Compound & Symmetry & Method & D(E) averaged from about 0.4 eV below to about 0.4 eV above E$_{F}$ [states/eV per atom] \\
\hline
Si$_{11}$C & Pm, monoclinic & GFN1-xTB (tight binding) & 0.101 \\
intermetallic MoRu$_{11}$ & R32, rhombohedral & DFT-PBE & 0.907 \\